Compound	Space group	System	Functional	Remark	Result
AsCu3S4	Pmn2_1	+0.5% (100) biaxial strain	DFT (PBEsol)	-	lowest zone-center optical phonon frequency (negative if imaginary) 61.49 cm-1
Ba2ClO3Sc	P4/nmm	-	MACE-MPA-0 (machine-learned potential)	-	lowest zone-center optical phonon frequency (negative if imaginary) 42.00 cm-1
C3MoSi2	P3m1	-	DFT (PBEsol)	-	lowest zone-center optical phonon frequency (negative if imaginary) 119.1 cm-1
CuY4Zn	P4/mmm	in the Y4AgZn lattice	HSE06 hybrid DFT	-	lowest zone-center optical phonon frequency (negative if imaginary) 54.44 cm-1
Cl5Cs2Sc	P4/mmm	-	PET-OMat-S (machine-learned potential)	-	lowest zone-center optical phonon frequency (negative if imaginary) 34.53 cm-1
Mg5P4Sr	P-3m1	-	r2SCAN meta-GGA	-	lowest zone-center optical phonon frequency (negative if imaginary) 87.45 cm-1; direction-averaged optical dielectric constant 7.341; static refractive index n(0) averaged over directions 2.709
3R-CuLaO2	-	uniaxial [11-20] strain of +1%	MACE-MPA-0 (machine-learned potential)	-	lowest zone-center optical phonon frequency (negative if imaginary) 110.5 cm-1
Co2GaHf	P4/mmm	+1.5% (001) biaxial strain	r2SCAN meta-GGA	-	lowest zone-center optical phonon frequency (negative if imaginary) 113.1 cm-1
Cd2HgTe4Zn	P-4m2	-	DFT-LDA	-	lowest zone-center optical phonon frequency (negative if imaginary) 22.16 cm-1
Co2Sb2Zr	I4/mmm	-	HSE06 hybrid DFT	-	lowest zone-center optical phonon frequency (negative if imaginary) 69.50 cm-1
Ba2O6RuZn	Fm-3m	uniaxial [111] strain of +1%	CHGNet 0.3.0 (machine-learned potential)	not the ground state	lowest zone-center optical phonon frequency (negative if imaginary) -49.59 cm-1
Cd5S3Se2	I-4m2	uniaxial [001] strain of -2%	SevenNet-l3i5 (machine-learned potential)	-	lowest zone-center optical phonon frequency (negative if imaginary) 35.83 cm-1
TeS2	C2	+4.5% shear strain between [001] and [010]	rVV10	doubtful: it relaxed to a cell whose proportions differ from the given one's by over 8%	lowest zone-center optical phonon frequency (negative if imaginary) 131.4 cm-1
Al3FeIr2	P4/mmm	-	BEEF-vdW	-	lowest zone-center optical phonon frequency (negative if imaginary) 95.00 cm-1
HgP2	P6_3/mmc	-	MACE-MPA-0 (machine-learned potential)	doubtful: it relaxed to a cell whose proportions differ from the given one's by over 8%	lowest zone-center optical phonon frequency (negative if imaginary) 12.02 cm-1
ClF3PdRb2	Amm2	applied [001]–[010] shear of +4.5%	r2SCAN meta-GGA	-	lowest zone-center optical phonon frequency (negative if imaginary) 67.07 cm-1